Computed values

At the r2SCAN molecular dynamics level, one impact of a neutral 8 eV He atom on pristine W(100) (incident along the normal, on a line that passes 0.55 Å from W at the top and 1.49 Å from W 1.5 Å below the top, slab at 0 K, depths below the host's highest atom, negative above it) (remark: one trajectory, not a mean) shows a nearest-neighbor distance of the projectile at t = 0.7 fs of 3.52 Å, a nearest-neighbor distance of the projectile at t = 4 fs of 2.88 Å, a nearest-neighbor distance of the projectile at t = 7.3 fs of 2.24 Å, a nearest-neighbor distance of the projectile at t = 10.7 fs of 1.62 Å, a nearest-neighbor distance of the projectile at t = 14.4 fs of 1.26 Å and a nearest-neighbor distance of the projectile at t = 16.5 fs of 1.46 Å.
According to r2SCAN molecular dynamics, one impact of a neutral 4 eV Xe atom on pristine Pt(111) (incident at 45° from the normal, on a line that passes 1.08 Å from Pt at the top and 1.87 Å from Pt at the top, slab at 0 K, depths below the host's highest atom, negative above it) (remark: one trajectory, not a mean) has a nearest-neighbor distance of the projectile at t = 161.1 fs of 2.41 Å, a nearest-neighbor distance of the projectile at t = 173.1 fs of 2.43 Å, a nearest-neighbor distance of the projectile at t = 245.1 fs of 3.30 Å, a nearest-neighbor distance of the projectile at t = 281.1 fs of 3.55 Å, a nearest-neighbor distance of the projectile at t = 317.1 fs of 3.81 Å and a nearest-neighbor distance of the projectile at t = 389.1 fs of 4.65 Å.
At the r2SCAN molecular dynamics level, one impact of a neutral 15 eV Ar atom on Br-passivated 2×1 Si(100) surface with each dimer atom capped by a single Br (incident along the normal, aimed at a point 0.1 Å from the highest atom, which is Br, on a line that passes 0.10 Å from Br 2.1 Å above the top and 0.70 Å from Si at the top, slab at 0 K, depths below the host's highest atom, negative above it) (remark: one trajectory, not a mean) shows a nearest-neighbor distance of the projectile at t = 66 fs of 3.91 Å.